Calculated properties

Task: estimate the r2SCAN+rVV10 result for a surface Si atom (bonded to Si and Ge, and to O of the adsorbate; 0.7 Å below the adsorbate-free surface's top heavy atom) beside adsorbed atomic O on bare Si0.5Ge0.5(100) in the p(2×2) buckled-dimer reconstruction (coverage 0.82 per nm²) (remark: one random arrangement of the alloy; a bond of the surface opens).
Answer: bond length Si-Si 2.31 Å, bond length Si-Ge 2.40 Å and bond length Si-O (to the adsorbate) 1.62 Å

Task: estimate the r2SCAN+rVV10 result for a surface Si atom (bonded to 3 Si, and to Si of the adsorbate; 1.1 Å below the adsorbate-free surface's top heavy atom) beside reacted SiCl4 (split into Cl3Si (on Si) and Cl (on Si)) on clean Si(111)-(2×2) adatom–rest-atom surface (coverage 0.65 per nm²) (remark: the real surface's full reconstruction is left out; other products may be lower).
Answer: bond length Si-Si 2.34 Å and bond length Si-Si (to the adsorbate) 2.34 Å